According to DFT-r2SCAN, a (110)-oriented surface of Ti₃V (#63) (10.8 Å film) has a density of states within about 0.2 eV of the Fermi level of 1.253 states/eV per atom.
According to MS2, Ti₂AlN (#194) has a density of states within about 0.4 eV of the Fermi level of 0.415 states/eV per atom.
At the DFT-PBEsol level, the neutral point defect v(C) in CrNbCN (#123) (32-atom cell) shows a mean outward shift of the defect site's first shell of neighbours of 0.066 Å and a largest shift of a host atom of 0.111 Å.
According to BEEF-vdW, a (110)-oriented surface of La₂O (#123) (7.7 Å film) (remark: doubtful) has a density of states within about 0.2 eV of the Fermi level of 0.980 states/eV per atom.
According to DFT-HSE06, the point defect Te(Se) (next to 4 Mg) in Mg₄PbSe₅ (#44) (2.86% Te) has a calculated widest gap near the Fermi level of 2.209 eV and a calculated gap between filled and empty levels of 2.209 eV.
According to DFT-r2SCAN, a (110)-oriented surface of WPd₈ (#139) (11.6 Å film) has a work function of 4.77 eV.
According to vdW-DF2, MnCo₂Ni₁₂ (#12) has a formation energy of 0.00 eV per atom.
At the DFT-PBEsol level, PtFe₅ (#2) shows a density of states within about 0.4 eV of the Fermi level of 0.838 states/eV per atom, a spin polarisation near the Fermi level of -22.56 % and a largest spin moment on one atom of 2.707 μB.
According to DFT-r2SCAN, RuCoAl₂ (#65) has a volume of 12.3 Å³ per atom.
According to DFT-r2SCAN, the (100) surface of La3IrPt2 (C2/m) (13.7 Å film) has a surface energy of 1.03 J/m².
According to PBEsol+D3(BJ), a (100)-oriented surface of K₂MgSnTe₄ (#121) (12.8 Å film) has an electron affinity of 4.23 eV.
According to rev-vdW-DF2, IrRh₃ (#139) (remark: doubtful: it includes the strain energy of another functional's geometry) has a formation energy of 0.00 eV per atom.
At the vdW-DF-cx level, Ti₃Se₂S₃Te (#1) (remark: doubtful: it includes the strain energy of another functional's geometry) shows an energy of mixing from Ti3S5Te and Ti3Se5Te in the P31m structure of 0.362 meV/atom.
At the MACE-MPA-0 (machine-learned potential) level, IrRh₃Co₄Al₈ (#123) shows a volume of 12.7 Å³ per atom.
According to DFT-HSE06, a (110)-oriented surface of Hf₃Au₅ (#123) (7.4 Å film) (remark: doubtful: it includes the strain energy of another functional's geometry) has a surface energy of 1.37 J/m².
According to DFT-HSE06, Mg₃Rh₂NiIn₃ (#189) (remark: doubtful: the k-mesh, or the interpolation on it, may be too coarse) has a density of states within about 0.2 eV of the Fermi level of 0.291 states/eV per atom.
At the HSE06+D3(BJ) level, the point defect In(Sn) (site 5 of 5) in ordered SnS₁.₈Se₀.₂ (#156) (1 in 15) (remark: doubtful: the run may have ended in a false, metastable or unconverged electronic or spin state) shows a substitution energy of 1.14 eV.
At the DFT-HSE06 level, the point defect Cu(Ge) (next to 4 Ge, 1 Nb, 5 Si and 4 Ti) in Ti₃NbGe₅Si₃ (#3) (1 in 15) shows a substitution energy of 0.93 eV.
According to DFT-PBEsol, a (11-20)-oriented surface of NbTi₂SiC₄ (#156) (6.5 Å film) has a surface energy of 2.05 J/m².
At the DFT-PBEsol level, Sc2RuGeSi (C2/m) shows a density of states within about 0.2 eV of the Fermi level of 0.571 states/eV per atom, a shear modulus (Hill average) of 68.51 GPa, a Young's modulus (Hill average) of 173.9 GPa, a Poisson's ratio (Hill average) of 0.269, a longitudinal speed of sound in a polycrystal of 6.189 km/s and a transverse speed of sound in a polycrystal of 3.479 km/s.
At the DFT-PBEsol level, Cr₂Co₃Ir₃ (#69) (remark: doubtful) shows a formation energy of -0.10 eV per atom.
At the DFT-HSE06 level, a (001)-oriented surface of CaPtGe (#14) (13.9 Å film) shows a work function of 3.78 eV.
At the DFT-r2SCAN level, the point defect Au(Pb) (site 4 of 7) in Pb₇S₃SeTe₃ (#8) (1 in 21) shows a substitution energy of 2.30 eV.
According to DFT-HSE06, the point defect As(Se) (next to 1 Ag) in CaLaAgSe₃ (#11) (1 in 12) (remark: doubtful: the run may have ended in a false, metastable or unconverged electronic or spin state) has a calculated widest gap near the Fermi level of 1.395 eV and a calculated gap between filled and empty levels of 0.000 eV.
At the SevenNet-0+D3(BJ) (machine-learned potential) level, Zr4Se3S (C2) shows a formation energy of -1.36 eV per atom.
At the PBEsol+DMFT level, Cu2TaNb3Sb6 (Fmm2) shows a largest lasting moment of a d shell in the paramagnet of 0.184 μB, a largest instantaneous moment of a d shell of 1.766 μB and a mass enhancement of the quasiparticles of 1.098.
At the DFT (LDA) level, VMoF₆ (#148) shows a largest spin moment on one atom of 2.306 μB.
At the DFT-r2SCAN level, the (110) surface of K3NbSe2Te2 (Fmm2) (20.2 Å film) shows an ionization energy of 5.38 eV.
According to DFT (LDA), Ge substituting for Ga (next to 3 As and 1 P) in Ga8PAs7 (I-42m) (1 in 16) has a calculated gap between filled and empty levels of 0.000 eV and a calculated widest gap near the Fermi level of 0.270 eV.
According to DFT (LDA), Cd substituting for Mo in Mo3Se4 (R-3) (1 in 12) (remark: doubtful: it includes the strain energy of another functional's geometry) has a substitution energy of 1.76 eV.
According to DFT-PBEsol, ZrTiTe3 (P21/m) has a volume of 25.3 Å³ per atom.
At the SOGGA level, Co₅Ga₆ (#71) shows a density of states within about 0.4 eV of the Fermi level of 0.544 states/eV per atom.